DFT results

Bi(0001) bonded to TiO$_{2}$(110) (rutile structure) by r²SCAN+rVV10 → film–substrate separation 2.34 Å